First-principles data

Co1 Ni2 Rb2 S4 in Fmmm, No. 69, Co_{Ni}[0], 36-atom cell, from the pure elements
functional: DFT (PBEsol)
defect formation energy: 0.07 eV

Sb6 Sc1 Y5 in C2/m, No. 12, Sn_{Sb} (site 2 of 2), 1 in 18
functional: BEEF-vdW
N(E) within ~0.4 eV of EF: 0.217 states/eV per atom

Nb1 O8 Sr3 Ta1 in R3m, No. 160
functional: DFT (PBEsol)
remark: doubtful
hole effective mass (harmonic mean over directions): 2.163 m_e

rocksalt scandium monosulphide in Fm-3m, No. 225
functional: HSE06 hybrid DFT
N(E) within ~0.4 eV of EF: 0.439 states/eV per atom

(110) Mo5 W4 Zr1 surface in P4/mmm, No. 123, 4.5 Å film
functional: vdW-DF3-opt2
WF: 4.64 eV

corundum-type divanadium trioxide, Hf_{V}, 1 in 16
functional: r2SCAN meta-GGA
unit-cell edge length a: 5.018 Å
cell parameter along the c axis: 14.04 Å
⟨dNN⟩ (dopant site, 6-fold coordination): 2.078 Å
volume change per atom: 2.041 %

tricopper germanide in I4/mmm, No. 139
functional: DFT (PBEsol)
E_form: -0.01 eV/atom

VNi12Ga3 in P4/mmm
functional: r2SCAN meta-GGA
remark: doubtful
elastic stiffness coefficient c44: 137.6 GPa
Poisson's ratio νH in the Hill approximation: 0.296

(100) aluminum(III) oxide surface in Cmc21, No. 36, 14.6 Å film
functional: optB88-vdW
ionization energy: 8.81 eV

Mn3Al4 in I4/mmm, Re substituting for Mn (8-fold site), 1 in 15
functional: DFT (PBEsol)
N(E) within ~0.4 eV of EF: 0.682 states/eV per atom
spin polarisation near the Fermi level: -30.44 %
total spin moment ms of the cell: 2.773 Bohr magnetons
maximum spin magnetic moment on a single atom: 1.105 Bohr magnetons

(100) Al2 As3 B1 surface in Imm2, No. 44, 11.2 Å film
functional: PBEsol+D3(BJ)
ionization energy: 5.17 eV

N1 Ti1 V1 in P21/c, No. 14
functional: DFT-LDA
N(E) within ~0.4 eV of EF: 0.631 states/eV per atom

(110) Cl2 I1 Rb1 Sn1 surface in P-1, No. 2, 18.4 Å film
functional: HSE06 hybrid DFT
surface energy γ: 0.07 J/m2

S4 Sn1 W1 in Cm, No. 8
functional: r2SCAN+rVV10
N(E) within ~0.4 eV of EF: 0.295 states/eV per atom

Ba1 In2 Ir1 in R3m, No. 160
functional: r2SCAN meta-GGA
E_form: -0.41 eV/atom

Ir1 Li1 O6 Sr3 in R-3c, No. 167, Co_{Ir}, 1 in 4
functional: r2SCAN meta-GGA
remark: doubtful: the run may have ended in a false, metastable or unconverged electronic or spin state
N(E) within ~0.4 eV of EF: 0.288 states/eV per atom
spin polarisation near the Fermi level: -92.70 %
maximum spin magnetic moment on a single atom: 1.182 Bohr magnetons